Computed values

[optB88-vdW] NbRuGe [P-6m2, #187], neutral Ru-on-Nb antisite defect, 36-atom supercell, elemental reference states (remark: doubtful: it includes the strain energy of another functional's geometry): defect formation enthalpy ΔHf = 0.81 eV
[r²SCAN] ordered Hf0.625Ti0.375C [P1, #1], neutral Ti-on-Hf antisite defect (site 3 of 5), 48-atom supercell, elemental reference states: defect formation enthalpy ΔHf = 0.36 eV
[rVV10] MgZn2Sn5O8 [Pmm2, #25] (remark: doubtful): electron band mass = 0.70 m0
[OFR2] γ-TiAl [P4/mmm, #123], Ba atom occupying a Ti lattice site, on 1 of 16 sublattice sites: N(E) within ~0.4 eV of EF = 0.864 states/eV per atom